First-principles data

When Sc2Hf5N3 in R-3m is calculated with PET-MAD-S 1.6 (machine-learned potential), the softest optical mode frequency at q = 0 (negative if unstable) is 36.49 1/cm.